Calculated properties

According to DFT (PBE), orthorhombic LiIr3 (No. 44) has a formation energy of -0.2 eV/atom.

At the DFT (r2SCAN) level, monoclinic Sr2RhTaO6 (No. 12) shows a formation energy of -2.7 eV/atom.

According to DFT (PBEsol), hexagonal CaMgSi (No. 194) has a formation energy of -0.4 eV/atom.

According to DFT (r2SCAN), cubic FeCoGa2 (No. 225) (without spin polarization) has a formation energy of 0.0 eV/atom.

According to DFT (r2SCAN), monoclinic Na2HfF6 (No. 15) has a formation energy of -3.6 eV/atom.

At the r²SCAN+D4 level, α-ZrNI (No. 59) shows a formation energy of -1.7 eV/atom.

At the DFT (r2SCAN) level, tetragonal CaRh2P2 (No. 139) shows a formation energy of -1.1 eV/atom.

At the r²SCAN+rVV10 level, CsLuS2 (R-3m) shows a formation energy of -2.1 eV/atom.